{"formula": "Al3Sc", "sg": "No. 221", "case": "freestanding 0.61 nm thick membrane with (100) surface orientation, made, 3-atomic-layer slab with two Al-terminated surfaces", "xc": "PBEsol on rescaled r2SCAN geometries", "remark": "not checked against measurements", "excess energy over the bulk crystal (0 K, surplus atoms referred to Al metal) [eV/atom]": 0.489, "excess energy per nominal surface area (0 K, surplus atoms referred to Al metal) [J/m²]": 1.42}
{"formula": "TaP", "sg": "No. 109", "case": "freestanding 2.28 nm thick membrane with (001) surface orientation, made, asymmetric slab of 16 atomic layers, Ta-terminated top surface", "xc": "PBEsol on rescaled r2SCAN geometries", "remark": "not checked against measurements", "excess energy over the bulk crystal (0 K) [eV/atom]": 0.234, "excess energy per nominal surface area (0 K) [J/m²]": 2.75}
{"formula": "PtAl", "sg": "No. 198", "case": "freestanding 0.55-nm-diameter nanowire oriented along the [100] direction, modeled as a periodic Al4Pt4 cell of 8 atoms", "xc": "PBEsol on rescaled r2SCAN geometries", "remark": "not checked against measurements; partly reconstructed from the ideal cut", "excess energy over the bulk crystal (0 K) [eV/atom]": 1.222, "excess energy per nominal surface area (0 K) [J/m²]": 1.86}
{"formula": "MoP", "sg": "No. 187", "case": "freestanding 0.96-nm-diameter nanowire oriented along the [0001] direction, modeled as a periodic Mo8P8 cell of 16 atoms", "xc": "RPBE on rescaled r2SCAN geometries", "remark": "not checked against measurements", "excess energy over the bulk crystal (0 K) [eV/atom]": 0.738, "excess energy per nominal surface area (0 K) [J/m²]": 1.95}
{"formula": "Cu", "sg": "Fm-3m", "case": "free-standing 0.99 nm diameter [111] nanowire, 42 atoms per repeat", "xc": "PBEsol on rescaled r2SCAN geometries", "remark": "not checked against measurements", "excess energy over the bulk crystal (0 K) [eV/atom]": 0.579, "excess energy per nominal surface area (0 K) [J/m²]": 2.03}
{"formula": "Mo2N", "sg": "No. 141", "case": "freestanding 0.75 nm thick membrane with (101) surface orientation, made, 12-atomic-layer slab with two Mo-terminated surfaces, each cleaved 0.94 Å above the underlying mixed Mo–N layer", "xc": "PBEsol on rescaled r2SCAN geometries", "remark": "not checked against measurements", "excess energy over the bulk crystal (0 K) [eV/atom]": 0.606, "excess energy per nominal surface area (0 K) [J/m²]": 3.08}
{"formula": "Ru", "sg": "No. 194", "case": "freestanding 0.44-nm-diameter nanowire oriented along the [2-1-10] direction, 3 atoms per period", "xc": "RPBE on rescaled r2SCAN geometries", "remark": "not checked against measurements", "excess energy over the bulk crystal (0 K) [eV/atom]": 2.329, "excess energy per nominal surface area (0 K) [J/m²]": 2.95}
{"formula": "Au", "sg": "No. 225", "case": "freestanding 0.56-nm-diameter nanowire oriented along the [111] direction, 10 atoms per period", "xc": "r²SCAN", "remark": "not checked against measurements; partly reconstructed from the ideal cut", "excess energy over the bulk crystal (0 K) [eV/atom]": 0.911, "excess energy per nominal surface area (0 K) [J/m²]": 1.16}
{"formula": "NiSi2", "sg": "No. 225", "case": "freestanding 0.86-nm-diameter nanowire oriented along the [100] direction, modeled as a periodic Ni8Si16 cell of 24 atoms", "xc": "PBEsol on rescaled r2SCAN geometries", "remark": "not checked against measurements; run without spin, though it may be magnetic", "excess energy over the bulk crystal (0 K) [eV/atom]": 0.665, "excess energy per nominal surface area (0 K) [J/m²]": 1.76}
{"formula": "W", "sg": "No. 229", "case": "freestanding 0.43-nm-diameter nanowire oriented along the [110] direction, 4 atoms per period", "xc": "r²SCAN", "remark": "not checked against measurements", "excess energy over the bulk crystal (0 K) [eV/atom]": 3.348, "excess energy per nominal surface area (0 K) [J/m²]": 3.58}
{"formula": "TaN", "sg": "No. 187", "case": "freestanding 0.57-nm-diameter nanowire oriented along the [10-10] direction, modeled as a periodic Ta6N6 cell of 12 atoms", "xc": "PBEsol on rescaled r2SCAN geometries", "remark": "not checked against measurements; run without spin, though it may be magnetic", "excess energy over the bulk crystal (0 K) [eV/atom]": 1.673, "excess energy per nominal surface area (0 K) [J/m²]": 3.57}
{"formula": "Ir", "sg": "No. 225", "case": "freestanding 1.22-nm-diameter nanowire oriented along the [111] direction, 55 atoms per period", "xc": "r²SCAN", "remark": "not checked against measurements", "excess energy over the bulk crystal (0 K) [eV/atom]": 0.944, "excess energy per nominal surface area (0 K) [J/m²]": 3.24}
{"formula": "CuAl2", "sg": "No. 140", "case": "freestanding 1.48-nm-diameter nanowire oriented along the [100] direction, modeled as a periodic Al48Cu24 cell of 72 atoms", "xc": "r²SCAN", "remark": "not checked against measurements; partly reconstructed from the ideal cut", "excess energy over the bulk crystal (0 K) [eV/atom]": 0.357, "excess energy per nominal surface area (0 K) [J/m²]": 1.47}
{"formula": "RuAl", "sg": "No. 221", "case": "freestanding 1.9 nm thick membrane with (110) surface orientation, made, 9 ML thick", "xc": "r²SCAN", "remark": "not checked against measurements; magnetic here, unlike the bulk, perhaps spuriously", "excess energy over the bulk crystal (0 K) [eV/atom]": 0.214, "excess energy per nominal surface area (0 K) [J/m²]": 2.45}
{"formula": "Ag", "sg": "No. 225", "case": "freestanding 3.05 nm thick membrane with (110) surface orientation, made, 21 ML thick", "xc": "r²SCAN", "remark": "not checked against measurements", "excess energy over the bulk crystal (0 K) [eV/atom]": 0.075, "excess energy per nominal surface area (0 K) [J/m²]": 1.06}
{"formula": "Ta", "sg": "No. 229", "case": "freestanding 0.47 nm thick membrane with (110) surface orientation, made, 2 ML thick", "xc": "RPBE on rescaled r2SCAN geometries", "remark": "not checked against measurements", "excess energy over the bulk crystal (0 K) [eV/atom]": 1.105, "excess energy per nominal surface area (0 K) [J/m²]": 2.25}